Within DD-PBE0 on HSE06 geometries, a phosphorus substitutional on nitrogen complexed with a lithium substitutional on gallium (PN–LiGa) in gallium nitride (GaN) (charge -1, spin 1/2, about C3v symmetry, nucleus: Ga with 4 N at 1.94 to 1.95 Å, 4.72 Å from the atom with the most spin, mean of 6 alike) is found to have a nuclear quadrupole coupling constant (NQCC) of gallium-69 of 1.89 MHz and a spin density integrated over the atom's Voronoi cell of 0.001 electrons.
An iridium substitutional on gallium (IrGa) in β-gallium oxide (charge +1, spin 1/2, on the Ga site with 6 O at a mean 2.00 Å, about Cs symmetry, nucleus: Ga with 4 O at 1.82 to 1.88 Å, 3.37 Å from the atom with the most spin, mean of 2 alike) was studied in r2SCAN on HSE06 geometries (remark: the sign means little, as η is near 1), where its nuclear quadrupole coupling constant (NQCC) of gallium-69 equals -20.9 MHz.